Computed values

TaTe2Cl6(111) slab in No. 2 by r2SCAN+rVV10 => surface energy per unit area 0.15 J m⁻²
Ca3Li4Si2N6 in No. 12 by an estimate of Ce³⁺'s light (r2SCAN+U ΔSCF and a learned potential's force constants, scaled to measurement) => estimated photon energy of 5d → 4f emission from trivalent cerium 2.09 eV